First-principles data

[PBEsol on r²SCAN+rVV10 geometries] Pt(111)/wz-Al0.67Sc0.33N(0001)/Pt(111) heterostructure under short-circuit conditions, 8 cation planes, ordered alloy with zigzag chains of the minority cation, fcc Pt strained to the film, abrupt single-domain model, first metal plane of the top electrode replaced by Al, polarization pointing toward the top interface (remark: the same calculation in HSE06 missed its lab check; an electrode reconstructed): n-type SBH (polarization away from the interface) = 1.46 eV, n-type SBH (polarization into the interface) = 1.09 eV, φ_Bp at the interface where P points from the electrode into the film = 1.25 eV, hole barrier height for polarization directed toward the interface = 1.62 eV
[r²SCAN+rVV10] short-circuited Mo(110)/Hf0.5Zr0.5O2(001)/Mo(110) capacitor with a polar Pca2_1 film, thickness 8 cation planes, ordered alloy, bcc Mo electrodes strained onto the film, abrupt single-domain, P with respect to cubic fluorite, top interface with its first electrode layer replaced by Nb, P directed toward the top (remark: the same calculation in HSE06 missed its lab check): n-type SBH (polarization away from the interface) = 1.56 eV, n-type SBH (polarization into the interface) = 1.18 eV, φ_Bp at the interface where P points from the electrode into the film = 3.06 eV, hole barrier height for polarization directed toward the interface = 3.44 eV